- amorphous HfO2 surface bearing 6.7 OH groups per nm², bis(cyclopentadienyl)dimethylhafnium adsorbed on a full inhibitor layer of bis(dimethylamino)dimethylsilane (bound by SiMe2(NMe2)2 + H* → SiC4H12N* + C2H7N; 1.7 per nm²), 1.19 nm² cell: transition-state theory on rev-vdW-DF2//r2SCAN+rVV10 (remark: not checked against measurements; one patch of a glass that a learned potential made; with estimated vibrations) log10 of the rate constant of molecular desorption in s⁻¹ (150 °C) 12.9